Simulation summary

Q: What does r2SCAN+SOC give for tetragonal Cr-Ni-Ag compound CrNi2Ag [P4/mmm]?
A: The density of electronic states g(E) within roughly 0.2 eV on either side of the Fermi level is 0.850 states/eV per atom and the average Fermi velocity is 3.334 10⁵ m/s.